Computed values

r²SCAN gives an O atom (bonded to 1 In, 1 Ga and 1 Zn; 3.17 Å from the defect) at an O vacancy (charge 0; the missing O was bonded to 1 In, 1 Ga and 1 Zn; nearest metals Zn at 1.4 Å, Ga at 1.7 Å, In at 1.9 Å, Zn at 2.8 Å and Zn at 3.4 Å) in a-InGaZnO4 (low density, 5.53 g/cc) (remark: not checked against measurements; a learned potential made the glass; with the core hole its sign may differ) an O 1s binding energy shift without final-state effects, relative to the O average in the defect-free film of -0.26 eV and an O 1s binding energy shift in the initial-state approximation, relative to the same atom without the defect of 0.00 eV.